Simulation summary

individual Ir atom on an uncovered MgO(100) substrate, unreacted with the surface; HSE06+D3(BJ)//r2SCAN+rVV10 (remark: the same calculation in r2SCAN+rVV10 missed its lab check); adsorption energy relative to the isolated gas-phase atom (positive = exothermic) 2.06 eV
polar Pca2_1 Hf0.5Zr0.5O2(001) slab between the (110) faces of two tungsten electrodes shorted together, 8 cation planes thick, ordered alloy, bcc W strained to fit the film, abrupt single-domain model, polarization counted from cubic fluorite, with La in place of all the outermost cations and 1/2 O removed for each outermost cation at its top interface, polarized toward the top interface, planes counted from the interface that the polarization points away from; r2SCAN+rVV10 (remark: not checked against measurements); local density of states at the Fermi energy in cation plane 1 0.090 per eV per cation; local density of states at the Fermi energy in cation plane 2 0.0055 per eV per cation; local density of states at the Fermi energy in cation plane 3 0.00029 per eV per cation; local density of states at the Fermi energy in cation plane 4 2.6e-05 per eV per cation; local density of states at the Fermi energy in cation plane 5 4.6e-05 per eV per cation; local density of states at the Fermi energy in cation plane 6 0.00056 per eV per cation
gas-phase reaction ZnHBr → Zn + HBr; ωB97M(2)//PBE0-D3(BJ) (remark: not checked against measurements); ΔrH(298 K) 133.4 kJ/mol
clean RuAl(110) surface, N atom (bonded to 2 Ru and Al of the surface) of reacted NF3 (split into N (on Al and Ru) and 3 × F (on Al and Ru)), coverage 1.00 per nm²; PBEsol ΔSCF on r2SCAN+rVV10 geometries (remark: not checked against measurements; other products may be lower); ΔBE(N 1s) vs. N bonded to 3 F in gas-phase NF3, after adding the work function Φ of the adsorbate-free surface -12.06 eV